DFT results

r2SCAN molecular dynamics gives the recoil ejection of NH3 from the surface of bare TiN(100) + 16.8 H/nm² (kick along the outward normal to the group NH3 as a whole, which has 1 N-Ti bond to the surface and whose N lies 0.49 Å below the highest atom, 0.71 nm² cell at 0 K, one trajectory after a recoil of 1.636 eV) (remark: may be off, as the trajectory didn't conserve energy well) a NH3 displacement along the outward normal at t = 13.3 fs of 0.54 Å, a NH3 displacement along the outward normal at t = 28.3 fs of 1.01 Å, a NH3 displacement along the outward normal at t = 49.3 fs of 1.51 Å, a NH3 displacement along the outward normal at t = 76.3 fs of 2.01 Å and a NH3 displacement along the outward normal at t = 106.3 fs of 2.51 Å.